DFT (PBEsol) run on tetragonal rutile tin(IV) oxide finished: hole mass (harmonic mean over directions) = 1.390 m_e
LDA+U run on orthorhombic Sr2HfTiO6 (No. 38) (remark: doubtful) finished: hole mass (harmonic mean over directions) = 1.361 m_e
r2SCAN meta-GGA run on monoclinic TaNb2AsO10 (No. 6), uniaxially strained by -1% along [010] finished: hole mass (harmonic mean over directions) = 1.739 m_e, energy relative to the unstrained cell = 0.987 meV/atom, uniaxial stress, positive in tension = -2.209 GPa
mBJ run on ZrPbGeSiO8 (P2) (remark: doubtful) finished: hole mass (harmonic mean over directions) = 1.846 m_e